Calculated properties

ZnPtPdSr$_{2}$ [Imm2, #44] was studied in r²SCAN, where its worst-axis resistivity scaling figure of merit ρ$_{0}$ × λ equals 22.3 ×10⁻¹⁶ Ω m².
Within r²SCAN, Ti$_{2}$BC [Cmcm, #63] is found to have a worst-axis resistivity scaling figure of merit ρ$_{0}$ × λ of 19.7 ×10⁻¹⁶ Ω m².
GaAl [I41/amd] was studied in r²SCAN, where its worst-axis resistivity scaling figure of merit ρ$_{0}$ × λ equals 5.54 ×10⁻¹⁶ Ω m².
Within r²SCAN, GaRh$_{2}$LaGe [I4mm, #107] is found to have a worst-axis resistivity scaling figure of merit ρ$_{0}$ × λ of 23.4 ×10⁻¹⁶ Ω m².
Within r²SCAN, Ir$_{3}$Ni$_{3}$Nb$_{2}$ [Pmmm, #47] is found to have a worst-axis resistivity scaling figure of merit ρ$_{0}$ × λ of 20.5 ×10⁻¹⁶ Ω m².
Within r²SCAN, Al$_{11}$Ni$_{6}$La$_{5}$ [Cmmm, #65] is found to have a worst-axis resistivity scaling figure of merit ρ$_{0}$ × λ of 69.6 ×10⁻¹⁶ Ω m².
In$_{2}$AuPtCa [P4/nmm, #129] was studied in r²SCAN, where its worst-axis resistivity scaling figure of merit ρ$_{0}$ × λ equals 25.1 ×10⁻¹⁶ Ω m².
KAuIn3 [I4mm] was studied in r²SCAN, where its worst-axis resistivity scaling figure of merit ρ$_{0}$ × λ equals 20.4 ×10⁻¹⁶ Ω m².
Within r²SCAN, Al$_{3}$Cu$_{2}$IrZrHf$_{2}$ [Amm2, #38] is found to have a worst-axis resistivity scaling figure of merit ρ$_{0}$ × λ of 21.4 ×10⁻¹⁶ Ω m².
Ga$_{3}$Sc [R-3m, #166] was studied in r²SCAN, where its worst-axis resistivity scaling figure of merit ρ$_{0}$ × λ equals 20.2 ×10⁻¹⁶ Ω m².
Within r²SCAN, AgCu$_{3}$La$_{2}$As$_{4}$ [P-4m2, #115] is found to have a worst-axis resistivity scaling figure of merit ρ$_{0}$ × λ of 415 ×10⁻¹⁶ Ω m².
ordered ZnIn$_{1.5}$Ga$_{4.5}$ [Immm, #71] was studied in r²SCAN, where its worst-axis resistivity scaling figure of merit ρ$_{0}$ × λ equals 13.3 ×10⁻¹⁶ Ω m².